DFT results

- H-Ge(110) surface with each top Ge atom singly terminated, etch step (*Ge)(*GeH)2Ge(OCH3) + HF(g) → (*Ge)(*GeH)GeF(OCH3) + *GeH2 (HF breaking the Ge-Ge chain bond), supercell cross-section 1.36 nm²: r²SCAN+rVV10 Ge-F distance at the transition state (a bond that the reaction forms) 2.06 Å, Ge-H distance at the transition state (a bond that the reaction forms) 1.70 Å, fluorine–hydrogen separation in the transition state for the bond that breaks 1.31 Å, TS bond distance of the Ge–Ge bond cleaved in the reaction 3.01 Å, lower bound for the imaginary wavenumber at the transition state 762 cm⁻¹